With r2SCAN+rVV10, we obtain for a neutral Ca atom on Ga's site in unpassivated clean GaN(11-20) surface (1.14 nm² cell) (remark: includes a rearrangement of the surface) an average bond length between Ca in the outermost atomic layer and its host neighbors of 2.44 Å.
With LAK with a full core hole on r2SCAN geometries, we obtain for the mean spectrum of 8 random O atoms in amorphous multicomponent oxide with In, Ga and Zn cations in a mole ratio of 1:2:1 (defect-free, quenched sample 7, 1 eV broadening, energy scale calibrated to ZnO's measured peak) (remark: not checked against measurements; a learned potential made the glass) an oxygen K-edge photoabsorption cross section at peak 1 of 2 of 0.92 Mb and an O K-edge absorption cross section at the 2nd of 2 peaks of 0.88 Mb.
Calculations on the gas-phase ion-pair formation e⁻ + PH2(hmds) → PH(hmds)⁺ + H⁻ + e⁻ (hmds: bis(trimethylsilyl)amido) with PBE0-D3(BJ)//ωB97X-D3(BJ) (remark: not checked against measurements) yield a thermochemical threshold at 0 K of 8.94 eV.
Calculations on the reaction Al-N + CH3OH → Al-OCH3 + H-N of one molecule with one Al-N bond in AlN with an amorphous structure (at one 1.9 Å bond picked for a low transition state, with the attacked Al bonded to 4 N, and the leaving N to 5 Al at angles of 85°, 96°, 104° and 133° to the bond) with rev-vdW-DF2 on r2SCAN+rVV10 geometries (remark: barely checked against measurements; a learned potential made the glass; other bonds change too; probably about 0.2 eV too low, to judge by coupled cluster on molecules; the search is unsure in glasses with a metal; the attacked bond doesn't fully break) yield an energy of the transition state with respect to the separated reactants (free molecule and glass) of 2.77 eV.
With DFT (r2SCAN), we obtain for Zn diffusing interstitially in cubic NiSi2 in Fm-3m, No. 225 a net atomic charge of Zn from Bader analysis, lowest-energy state of 0.24 e, a m_Zn, lowest-energy state of 0 Bohr magnetons, a ground-state relaxation volume of 16.2 Å^3, a closest Zn-Ni contact in the lowest-energy structure of 2.25 Å and a closest Zn-Si contact in the lowest-energy structure of 2.28 Å.
Calculations on a C atom (bonded to 3 H and Al; one of 2 alike) of intact adsorbed AlMe2(OiPr) on bare GaN(10-10) (coverage 1.01 per nm²) with HSE06 ΔSCF on r2SCAN+rVV10 geometries (remark: its lab check passed, but had no case like this; at best metastable, as a reacted form is lower) yield an EB(C 1s) (adsorbate-free surface E_vac = 0, calibrated to one experimental line) of 287.78 eV.
Calculations on a Si atom (bonded to 2 C and Cl, and to O of the surface) of intact adsorbed SiMe2Cl2 on hydroxylated (-111) surface of monoclinic HfO2 with 2.3 terminal and 2.3 bridging OH groups per nm² (coverage 0.76 per nm²) with HSE06 ΔSCF on r2SCAN+rVV10 geometries (remark: its lab check passed, but had no case like this; partly dissociated, with a bond stretched by over 18%; at best metastable, as a reacted form is lower) yield an EB(Si 2p3/2) (adsorbate-free surface E_vac = 0, calibrated to one experimental line) of 107.29 eV.
With hybrid DFT (HSE06), we obtain for the point defect Sb_{In} in cubic ordered In0.25Al0.75P in P-43m, No. 215 (an ordered alloy) an emission bandwidth at 300 K for hole capture by a center of charge +1 of 0.30 eV.